First-principles data

r²SCAN gives the (100) surface of Hf4TiC5 (space group I4/m) (ending in TiC over HfC) a work function Φ of 4.17 eV. r²SCAN gives a (111)-oriented surface of GdInPt4 (space group F-43m) (terminated by half a plane of In over 3 Pt) a work function Φ of 4.52 eV. r²SCAN predicts that the (20-1) surface of Y2Si9B36C (space group Cm) (ending in half a plane of Y over Si3B3C) has a work function Φ of 4.05 eV. r²SCAN predicts that a (110)-oriented surface of Mn7O12Sr (space group Im-3) (terminated by 2 O over O) has a work function Φ of 5.10 eV. r²SCAN+rVV10 gives the (101) surface of Sr2Bi (space group I4/mmm) (ending in Sr over Sr and Bi) a work function Φ of 2.31 eV. r²SCAN predicts that the (10-1) surface of BiSc6S3 (space group P21/m) (ending in Bi (out of BiSc) over Sc) has a work function Φ of 3.65 eV. r²SCAN predicts that the (11-20) surface of Y3Mg3IrPd2 (space group P-62m) (ending in half a plane of Mg over 2 Mg) has a work function Φ of 3.42 eV. r²SCAN gives the (0001) surface of TaZn2 (space group P63/mmc) (ending in 3 Zn over Ta) a work function Φ of 4.74 eV. r²SCAN predicts that the (111) surface of Co3CuN (space group Pm-3m) (ending in N over Co3Cu) has a work function Φ of 5.60 eV. r²SCAN predicts that a (310)-oriented surface of Al12Mn (space group Im-3) (terminated by Al over 2 Al) has a work function Φ of 4.17 eV. r²SCAN predicts that a (0001)-oriented surface of Pd5Sr (space group P6/mmm) (terminated by SrPd2 over 3 Pd) has a work function Φ of 3.83 eV. r²SCAN gives a (111)-oriented surface of Ni4ZnZr (space group F-43m) (terminated by half a plane of Zn over 3 Ni) a work function Φ of 4.43 eV. r²SCAN gives a (001)-oriented surface of BaPt2S3 (space group P41212) (terminated by S (out of BaS3) over 2 Pt) a work function Φ of 5.35 eV. r²SCAN gives a (101)-oriented surface of AsCuIn2S2 (space group I-4m2) (terminated by In over As) a work function Φ of 3.53 eV. r²SCAN predicts that a (011)-oriented surface of Co2CuY2 (space group Immm) (terminated by Co over Y) has a work function Φ of 3.14 eV. r²SCAN gives a (101)-oriented surface of Ge2MnRuY (space group I-4m2) (terminated by Y over Ru) a work function Φ of 2.85 eV. r²SCAN gives a (0001)-oriented surface of C5ScTa4 (space group R-3m) (terminated by half a plane of Sc over C) a work function Φ of 2.98 eV. r²SCAN predicts that a (0001)-oriented surface of CrNbSi (space group P-62m) (terminated by Nb3Si over Cr3Si2) has a work function Φ of 3.81 eV. r²SCAN predicts that a (11-20)-oriented surface of Ir3S8 (space group R-3) (terminated by IrS2 over S) has a work function Φ of 5.35 eV. r²SCAN gives a (010)-oriented surface of CaLaZn3 (space group Cmcm) (terminated by Ca over Zn) a work function Φ of 2.84 eV. r²SCAN gives a (110)-oriented surface of cubic Pt3Zr (terminated by half a plane of ZrPt over 2 Pt) a work function Φ of 4.40 eV. r²SCAN gives a (001)-oriented surface of GdTl (space group P4/mmm) (terminated by half a plane of Gd over Tl) a work function Φ of 2.83 eV. r²SCAN predicts that a (110)-oriented surface of Al2IrO6 (space group P42/mnm) (terminated by O (out of 3 O) over 2 O (out of 3 O) and Al4Ir2O6) has a work function Φ of 6.92 eV. r²SCAN gives the (102) surface of Y2NiRu (space group P4/mmm) (ending in Y2NiRu over Y2NiRu) a work function Φ of 3.46 eV.